1. monoclinic NiWO$_{4}$ in P2/c, #13, for T = 600 K: r2SCAN+U cubic anharmonic force as a percentage of the harmonic force at classical thermal displacements 20, percent of heat-carrying phonon scattering due to four-phonon processes 7, wave-like tunneling share of κ$_{L}$ in percent 11
2. tetragonal NiGa$_{2}$O$_{4}$ in P4$_{1}$22, #91, for T = 300 K: r2SCAN+U cubic anharmonic force as a percentage of the harmonic force at classical thermal displacements 15, percent of heat-carrying phonon scattering due to four-phonon processes 3, wave-like tunneling share of κ$_{L}$ in percent 2